DFT results

formula	space group	system	method	remark	result	experimental value
2H-WTe<sub>2</sub>	No. 194	-	HSE06@PBE	-	calculated minimum direct band gap 1.406 eV	-
α-CsCl	Pm-3m	-1% biaxial strain in the (111) plane	revPBE+D3	-	strain energy E<sub>s</sub> 0.836 meV/atom; mean biaxial stress (tension positive) -0.345 GPa	-
ε-Fe	-	-	LDA	-	D<sub>calc</sub> 9.688 g/cm3; ⟨d<sub>NN</sub>⟩ 2.359 Å; unit-cell parameter a 2.409 Å; length of lattice vector c 3.810 Å; d<sub>min</sub>(Fe–any atom) 2.359 Å	Fe (bc cubic, Im-3m): density 7.86 g/cm³ (293 K)
CaCo<sub>2</sub>O<sub>4</sub>	No. 62	-	r²SCAN	-	formation energy -1.9 eV atom⁻¹	-
NaLaTi2O6	P4/mmm	-	GGA-PBE	-	calculated electronic band gap 2.0 eV	-
Mg<sub>6</sub>BSi<sub>2</sub>	No. 189	on the lattice of Ti6BSi2	GGA-PBEsol	-	DOS at the Fermi level 0.262 states/eV per atom	-
ordered SnSe<sub>0.5</sub>Te<sub>0.5</sub>	-	nanosheet, +3% biaxial strain in its plane	r²SCAN	-	m<sub>e</sub>* 0.13 m_e	-
ScGaAl<sub>2</sub>N<sub>4</sub>	No. 111	+1.6% biaxial strain in the (001) plane, other dimensions held	B3LYP	-	calculated minimum direct band gap 4.939 eV	-
LiV<sub>2</sub>O<sub>4</sub>	No. 227	-1.5% biaxial strain in the (001) plane	GGA-PBEsol	-	magnetization M 0.4 Bohr magnetons per atom	-
half-Heusler LiZnAs	-	-	vdW-DF-C09	-	mean atomic volume 17 Å3/atom	-
YScInN<sub>3</sub>	No. 156	-3% biaxial strain in the (0001) plane	HSE06	-	calculated minimum direct band gap 2.922 eV	-
SrAl<sub>2</sub>TiO<sub>6</sub>	No. 155	-	r²SCAN	-	m<sub>e</sub>* 1.51 m_e	-
Pb<sub>2</sub>AsTaO<sub>6</sub>	No. 38	+1% uniaxial strain along [001]	GGA-PBEsol	-	distance from As to its farthest first-shell neighbor 1.794 Å; mean lateral strain ε<sub>lat</sub> -0.121 %	-
Co<sub>2</sub>Zn<sub>2</sub>Nb<sub>2</sub>O<sub>9</sub>	No. 165	-	r²SCAN	-	calculated lowest unoccupied minus highest occupied band energy on the Brillouin-zone sampling grid (can exceed the band gap, 0 if smaller than 0.1 eV) 0.00 eV	-
RbLuF4	R-3m	-	PET-MAD-S 1.6 (machine-learned potential)	-	min. optical phonon freq. at Γ (imag. as negative) 65.01 1/cm	-
clinopyroxene MgGeO<sub>3</sub>	-	at 6 GPa	TPSS	-	m<sub>e</sub>* 0.34 m_e	-
FeTi<sub>2</sub>S<sub>2</sub>Se<sub>2</sub>	No. 12	-	GGA-PBEsol	-	DOS at the Fermi level 0.514 states/eV per atom	-
ordered GaTe<sub>0.5</sub>Se<sub>0.5</sub>	No. 187	-1% uniaxial strain along [1-100]	PBE+D3(BJ)	-	strain energy E<sub>s</sub> 0.620 meV/atom; uniaxial normal stress (compression negative) -0.737 GPa	-
Bi<sub>6</sub>SSe<sub>4</sub>Te<sub>4</sub>	-	nanosheet	r²SCAN	-	calculated electronic band gap 1.2 eV	-
AgAl	No. 166	-2% uniaxial strain along [1-100]	GGA-PBEsol	-	length of lattice vector c 13.20 Å; D<sub>calc</sub> 6.925 g/cm3; ⟨d<sub>NN</sub>⟩ 2.736 Å; minimum distance from Ag to its nearest neighbors 2.736 Å; distance from Ag to its farthest first-shell neighbor 2.971 Å; mean lateral strain ε<sub>lat</sub> 0.978 %	-
AlBNSb	P3m1	-	SevenNet-0 (machine-learned potential)	-	elastic stiffness constant C<sub>44</sub> 32.20 GPa; Poisson's ratio (Hill) 0.313	-
GeSnI4	-	sheet	r²SCAN	-	calculated electronic band gap 2.1 eV	-
zinc-blende AlP	F-43m	-	GFN1-xTB (tight binding)	-	empirically estimated Vickers hardness 5.720 GPa; polycrystalline longitudinal sound velocity 7.330 km s⁻¹; polycrystalline transverse sound velocity 4.113 km s⁻¹; Debye temperature from elastic wave velocities 490.2 K	Vickers hardness 9.4 GPa (zincblende), Debye temperature 687 K (300 K)
KNaTiO3	C2/c	+3% uniaxial strain along [010]	GGA-PBE	doubtful	harmonic average of the effective mass of holes over crystal directions 2.666 m_e	-